First-principles data

[harmonic transition-state theory on rev-vdW-DF2] SiH2* → SiH* + H* step on the Si-terminated RhSi(011) slab (MnP prototype, axes b < a < c) (remark: this method missed its lab check on barriers; the saddle has no imaginary mode on a rigid slab): log10 of the forward rate constant in s⁻¹ (200 °C) = 8.1, log10 of the forward rate constant in s⁻¹ (300 °C) = 8.9, log10 of the forward rate constant in s⁻¹ (400 °C) = 9.5, log10 of the backward rate constant in s⁻¹ (300 °C, per site at unit coverages) = 9.2
[r²SCAN+rVV10] non-crystalline TiO2, reaction Ti-O + H2 → Ti-H + H-O of one molecule with one Ti-O bond, unreacted molecule beside one Ti–O bond (1.83 Å, chosen for a low saddle-point energy), Ti under attack 6-fold coordinated by O, leaving O 2-fold by Ti at 146° to the bond (remark: a learned potential made the glass): Bader charge of the attacked Ti = 2.32 e, Bader charge of the leaving O = -1.08 e, Bader charge of the molecule's attacking H = 0.00 e, Bader charge of the transferred H = -0.01 e
[transition-state theory on optB88-vdW//r²SCAN+rVV10 (no better than guessing on published processes)] bare W(110) vs. methylated amorphous SiO2 standing in for SiOCH, σ(Si-CH3) = 2.8 nm⁻², σ(OH) = 1.4 nm⁻², initial uptake of tetrakis(dimethylamido)hafnium after the inhibitor acetic acid (100 Pa; a full layer wherever it stays), P_prec = 10 Pa (remark: r2SCAN+rVV10 missed its lab check on sticking probabilities; first steps on ideal surfaces, not a film's selectivity; one patch of a glass that a learned potential made; the slab may have a lower form; this approach missed its lab check on selectivity; uptake on SiOCH is rough; uptake on W(110) is rough): log10 of the uptake rate on W(110) over that on SiOCH (150 °C) = -30.4, log10 of the uptake rate on W(110) over that on SiOCH (250 °C) = -24.8, log10 of the uptake rate on W(110) over that on SiOCH (350 °C) = -21.1
[RPBE-D3//r²SCAN+rVV10] AlEt3 adsorbed on hydroxylated rutile SnO2(110), with 4.7 terminal OH and 4.7 bridging OH per nm², associative (non-dissociative) adsorption at 0.78 nm⁻² (remark: not checked against measurements; the gap nearly closes, so it's sensitive to the cell and method; depends on the slab's thickness; counts from the monomer, though the vapour can be largely dimers; at best metastable, as a reacted form is lower in r2SCAN+rVV10): adsorption energy (negative if bound) = -1.25 eV
[harmonic transition-state theory on optB88-vdW//rev-vdW-DF2] surface reaction CH3OH_ads → CH2OH_ads + H_ads on single-crystal Mo(321) (remark: the same calculation in rev-vdW-DF2 missed its lab check on barriers): log10 of the forward rate constant in s⁻¹ (200 °C) = 5.8, log10 of the forward rate constant in s⁻¹ (300 °C) = 6.9, log10 of the forward rate constant in s⁻¹ (400 °C) = 7.7, log10 of the backward rate constant in s⁻¹ (300 °C, per site at unit coverages) = 1.0, log10 of the reaction probability per collision from the gas (300 °C) = -0.7
[transition-state theory with Eckart tunneling on PBE0-D3(BJ)//ωB97X-D3(BJ)] gas-phase silylation Rh(CH2CHCHCH2)Cp + SiH4 → Rh(CH2CHCHCH2)(SiH3) + CpH (remark: not checked against measurements; part of the path wasn't followed, so the barrier may be higher; a far lower saddle may exist; another path may be far faster): log10 of the rate constant in cm³ molecule⁻¹ s⁻¹ (100 °C, high-pressure limit) = -32.2, log10 of the rate constant in cm³ molecule⁻¹ s⁻¹ (200 °C, high-pressure limit) = -26.8, log10 of the rate constant in cm³ molecule⁻¹ s⁻¹ (300 °C, high-pressure limit) = -23.4, log10 of the rate constant in cm³ molecule⁻¹ s⁻¹ (400 °C, high-pressure limit) = -21.5
[a collision-limit estimate on ωB97M-V//PBE0-D3(BJ)] gas-phase reaction Ag(dmamp) → Ag + dmamp, dmamp: 1-dimethylamino-2-methyl-2-propoxo (remark: not checked against measurements): log10 of an upper bound on the high-pressure rate constant in s⁻¹ (200 °C) = -7.7, log10 of an upper bound on the high-pressure rate constant in s⁻¹ (300 °C) = -3.4, log10 of an upper bound on the high-pressure rate constant in s⁻¹ (400 °C) = -0.3
[rev-vdW-DF2] reaction Ni(dmap)* → Ni* + dmap* on Si-terminated NiSi2(111), dmap: 1-dimethylamino-2-propoxide (remark: this method puts whole depositions too far uphill): reaction energy (each species adsorbed separately) = 0.15 eV
[PBEsol on r²SCAN+rVV10 geometries] m-HfO2 (100) slab in vacuum (P21/c, 6 cation layers), in-plane cell optimized, areas taken as A_0 (as cut), no surface passivation (remark: not checked against measurements): surface energy (mean of both faces) = 1.8 J/m2, energy relative to the bulk monoclinic (P21/c) phase = 513.2 meV per cation, magnitude of the difference between its faces' vacuum levels = 0.00 eV
[r²SCAN] Σ13 (320)[001] STGB of CsCl-type RuAl (remark: may depend on the cell's size): radius of the largest interstitial hole, to the nearest nucleus = 2.12 Å
[RPBE] the Si vacancy on Ca-terminated CrB-type CaSi(110), ideal cut, lowest-energy termination (remark: the same calculation in r2SCAN missed its lab check on pure metals' adatoms; its lowest form is Ca vacancy plus Ca on Si's site; uses lower magnetic states in which it wasn't relaxed; this ideal face wouldn't be stable in equilibrium): migration barrier (across [001]) = 1.46 eV, activation energy of diffusion, formation plus migration (across [001], stoichiometric crystal at 300 °C) = 1.71 eV, saddle-point energy relative to the unreconstructed defect (across [001]) = 1.23 eV
[r²SCAN with semicore states] amorphous multicomponent oxide with In, Ga and Zn cations in a mole ratio of 2:1:1, In atom (bonded to 6 O at 2.10 to 2.31 Å), quenched, defect-free, sample ID 6 (remark: such values missed their lab check, which had only other elements; a learned potential made the glass): quadrupole coupling C_Q of ¹¹⁵In = 144 MHz